First-principles data

Crystal	Symmetry	System	Functional	Remark	Mean electron mass [electron masses]	experimental value
3C-carborundum	F-43m, No. 216	+1% biaxial strain in the (110) plane	DFT (LDA)	-	0.30	unstrained SiC (zincblende, F-43m): electron mass 0.31 m_e
trigonal AgS2Sc	P3m1, No. 156	-	DFT (PBEsol)	-	0.82	-
cubic caesium auride (CsAu)	Pm-3m, No. 221	-2.4% uniaxial strain along [001]	PBEsol+D3	doubtful	0.22	-
calcite calcium carbonate	-	-	DFT (PBE)	doubtful	2.09	-
rock-salt BaS	Fm-3m	+2% biaxial strain in the (001) plane	PBE+D3(BJ)	doubtful	0.44	-
PbFCl-type BaFI	-	-	DFT (PBEsol)	-	0.47	-
cubic barium dichloride	Fm-3m, No. 225	at 4 GPa	DFT (LDA)	-	0.79	-
α-quartz silicon(IV) oxide	-	-	PW91	-	0.76	SiO2 (amorphous): electron mass 0.5 m_e (film, tunnelling effective mass, thermally grown thin oxide, Fowler-Nordheim tunnelling)
tetragonal SeTeZn2	P-4m2, No. 115	+3% uniaxial strain along [001], other dimensions held	DFT (PBEsol)	-	0.08	-
GaAl2P2N	I-4m2	-	WC	-	0.12	-
cubic F6KMg2Rb	Fm-3m, No. 225	-	PBE+D4	-	0.49	-
gallium monophosphide (GaP)	-	-0.8% biaxial strain in the (001) plane	AM05	-	0.30	GaP (F-43m): electron mass 0.25 m_e (n-type, cyclotron mass, B along [100], pulsed-field cyclotron resonance)
cubic PbSe4Sr3	Pm-3m, No. 221	-	GLLB-SC	-	0.19	-
rhombohedral C2CaCdO6	R-3, No. 148	on the lattice of CaMgC2O6	DFT (PBEsol)	-	1.11	-
antifluorite Rb2Se	Fm-3m	-1.2% biaxial strain in the (001) plane	GLLB-SC	-	0.40	-
zinc-blende boron nitride	-	+1% biaxial strain in the (110) plane	PBE+D3	-	0.39	-
cristobalite-type boron orthophosphate	-	+3% biaxial strain in the (100) plane	GLLB-SC	-	0.61	-
orthorhombic AlB2N3	Cmc21, No. 36	-	DFT (LDA)	-	0.46	-
orthorhombic Ca3N4SrZn2	Amm2, No. 38	-	DFT (LDA)	-	1.27	-
trigonal Mg2N2Zn	P-3m1, No. 164	-	MS2	-	0.12	-
Al2PAs	P-4m2	-	DFT (PBEsol)	-	0.29	-
trigonal Al2As3In	P3m1, No. 156	-	DFT (PBEsol)	-	0.06	-
tetragonal Al2BP3	I-4m2, No. 119	+0.5% uniaxial strain along [100]	DFT (r2SCAN)	-	0.34	-
Y2O3	P-3m1	on the lattice of La2O3	DFT (PBE)	-	0.38	-
cubic perovskite potassium metatantalate	-	-1.2% biaxial strain in the (001) plane	SCAN	-	0.41	unstrained KTaO3 (perovskite, Pm-3m): electron mass 0.8 m_e (density-of-states, Seebeck coefficient)
aluminium arsenide (AlAs)	-	at 6 GPa	PBE+D3	-	0.30	AlAs (zincblende, F-43m) at ambient pressure: electron mass 0.35 m_e (300 K)
tetragonal AsKMg	P4/nmm, No. 129	-	DFT (PBEsol)	-	0.14	-
trigonal AsInNY	P3m1, No. 156	-	DFT (LDA)	-	0.13	-
cubic aluminum monophosphide	-	-	DFT (PBEsol)	-	0.32	-
tetragonal AlBP2	P-4m2, No. 115	-	DFT (PBEsol)	-	0.43	-
rhombohedral ClCsO3	R3m, No. 160	on the lattice of RbO3Cl	DFT (LDA)	-	1.30	-
trigonal CuS2Sc	P3m1, No. 156	+1.6% uniaxial strain along [0001]	DFT (LDA)	-	0.61	-